Simulation summary

According to revPBE, indium metal (001) [Im-3m] (11.5 Å thick layer) has an electronic density of states near the Fermi level (within about 0.2 eV) of 0.543 states/eV per atom.
At the DFT-r2SCAN level, Nb₂W₃ (010) [Fmmm] (9.1 Å thick layer) shows an electronic density of states near the Fermi level (within about 0.2 eV) of 0.725 states/eV per atom.